Computed values

Compound	Space group	Case	Theory	Remark	Result
aqueous oxidation of the Si-H bond of Si(AsH2)(SiH3)(OH)-H (a cluster model of silicon with arsenic) by HO2⁻	-	3 extra explicit H2O, [etchant] = 1 M, multistep oxidation pathway	ωB97M-V/SMD//B3LYP-D4	this method missed its lab check; the change with temperature is unreliable; probably too high, as this functional overestimates saddles with a long O-O bond	overall free-energy barrier ΔG‡ (80 °C, largest climb from the reactants or any earlier minimum) 76.4 kJ mol⁻¹; log10(k_Eyring/s⁻¹) per bond at 80 °C with 1 mol/L etchant 1.6
the gas-phase reaction GeH3(OiPr) → GeH3 + OiPr	-	-	a collision-limit estimate on ωB97M(2)//PBE0-D3(BJ)	not checked against measurements	maximum possible log10 k∞ at 200 °C, k∞ in s⁻¹ -22.8; maximum possible log10 k∞ at 300 °C, k∞ in s⁻¹ -15.6; maximum possible log10 k∞ at 400 °C, k∞ in s⁻¹ -10.6
CH3 adsorbed on Rh(111)	-	-	RPBE//rev-vdW-DF2	the same calculation in rev-vdW-DF2 missed its lab check	E_ads (negative if bound) -1.41 eV; formation energy (reference species: CH4(g), H2(g)) 0.96 eV
bare RuAl(110)	-	C atom (bonded to H and 2 C, and to 2 Ru of the surface; one of 2 alike) of intact adsorbed CoCp2, coverage 1.00 per nm²	RPBE ΔSCF on r2SCAN+rVV10 geometries	its lab check passed, but had no case like this; partly dissociated, with a bond stretched by over 18%; at best metastable, as a reacted form is lower	binding energy of the C 1s photoemission line (zero at the Fermi level, calibrated using one measured line) 284.72 eV
copper (Cu)	Fm-3m, no. 225	Ir on Cu's site at the coherent twin boundary on (111)	DFT-r2SCAN	-	net atomic charge of Ir from Bader analysis, site nearest the fault plane -0.67 e; nearest-neighbour distance of Ir at the site closest to the fault plane 2.559 Å; Q_Bader(Ir), far from the fault -0.68 e; nearest-neighbor distance of Ir far from the fault 2.558 Å; relaxation volume Ω_rel in the bulk-like region distant from the fault 3.8 Å^3
an extra Mo atom in organosilicate glass (SiCOH) with CH2 as a quarter of its bridges	-	charge 0, mean over cells	HSE06 on r2SCAN geometries	not checked against measurements; the glass is a bond-switching model; an electronic state is unsure; a lower path may be missing	barrier to diffuse 10 Å from its lowest-energy site 3.16 eV
free-standing wurtzite (P6_3mc) ZnO(10-10) slab with 6 cation layers	-	2×1 lateral supercell (A = 34 Å²), top and bottom surfaces each carrying 2 HCl	r2SCAN+rVV10	not checked against measurements	ECoN in cation layer 1 from the surface (mean of both sides) 4.4; ECoN in cation layer 2 from the surface (mean of both sides) 4.0; ECoN in cation layer 3 from the surface (mean of both sides) 4.0
gas-phase dissociative ionization e⁻ + InH2(NMe2) → InH(NMe2) + H⁺ + 2 e⁻	-	-	CCSD(T)//ωB97X-D3(BJ)	not checked against measurements	thermodynamic threshold energy at 0 K 16.67 eV